Simulation summary

polar orthorhombic HfO₂ [Pca2₁, No. 29], tantalum-for-hafnium substitution paired with a strontium-for-hafnium substitution, charge 0, spin 1/2, about C1 symmetry, nucleus: Sr with 8 O at 2.31 to 3.05 Å, part of the defect, 2.32 Å from the atom with the most spin by r²SCAN on HSE06 geometries (remark: this charge is never the stable one; the electron may be partly the host's own; the sign means little, as η is near 1) → ⁸⁷Sr quadrupole coupling e²Qq/h -41.1 MHz